When Mo2NbVSe8 [Pmm2] is calculated with rVV10, the energy of mixing from MoVSe4 and MoNbSe4 in the Pmma structure is 1.676 meV/atom and the Poisson's ratio (Hill average) is 0.277.